| compound | space group | system | method | result |
|---|---|---|---|---|
| marcasite-type RuSb2 (101) surface | Pnnm, No. 58 | - | r2SCAN | work function 4.68 eV |
| K2MnAs2O7 | P-421m | - | r²SCAN+U | density 3.25 g/cm³; energy above competing phases -11 meV/atom |
| Si29Te | I-4, No. 82 | - | r2SCAN | bulk modulus 91 GPa |
| Sc12AlSe16 | P2/m, No. 10 | - | r2SCAN | bulk modulus 59 GPa |
| CsNi27Ge9Te18 | R3m, No. 160 | - | r²SCAN+rVV10 | volume 22.7 Å³/atom |
| TiTaCN | P4/mmm, No. 123 | - | r2SCAN | volume 10.4 Å³/atom |
| RbGaF3 | P4/nmm | - | r2SCAN | net magnetic moment 0.00 μB/atom |
| FeCo2Pd3 | P4/mmm, No. 123 | neutral iron vacancy (V_Fe) | r2SCAN | change of the net moment by a vacancy -3.79 μB |
| ZnTeO4 | P2/c, No. 13 | - | r2SCAN | shear modulus 67 GPa; Young's modulus 175 GPa |
| ZnMnF6 | R-3, No. 148 | - | r²SCAN+rVV10 | volume 11.2 Å³/atom |
| Hf2CI2 | P-3m1 | - | r²SCAN+rVV10 | bulk modulus 55 GPa |
| TaW2B2 (201) surface | P4/mbm, No. 127 | - | r2SCAN | surface energy 2.70 J/m2 |
| ZnAl12 | R-3, No. 148 | - | r2SCAN | density 3.14 g/cm³; energy above competing phases 11 meV/atom; cohesive energy 3.42 eV/atom; states at Fermi level 0.34 per eV per atom |
| Ni4MnRe2As4TeO26 | P-1, No. 2 | - | r²SCAN+U+rVV10 | shear modulus 61 GPa; Young's modulus 153 GPa |
| Ni2CoSi | P4/mmm, No. 123 | - | a learned potential, on a structure that the potential relaxed and DFT didn't | volume by a learned potential, on a structure that it relaxed and DFT didn't 10.50 Å³ per atom; formation energy by a learned potential, on a structure that it relaxed and DFT didn't -0.371 eV per atom; energy above rivals by a learned potential, on a structure that it relaxed and DFT didn't 42 meV per atom |
| Gd3In5 | Cmcm, No. 63 | - | r2SCAN | energy of the cheapest swap of two unlike atoms 1.28 eV |